Calculated properties

formula  system  theory  remark  reaction energy per added molecule (on going from 3.24 to 4.32 per nm², negative if favourable) [eV]
pristine AlN(10-10)  ordered monolayer of the phosphonic acid C18H39O3P (R-PO(OH)2 → RPO3H* + H*, R = octadecyl, H* on a surface anion)  rev-vdW-DF2  not checked against measurements; a small difference, which magnifies errors; at one density or more, protons moved, so the layer isn't quite the equation's product; at one density or more, the molecules pull a cation off the surface, and may etch it  -4.6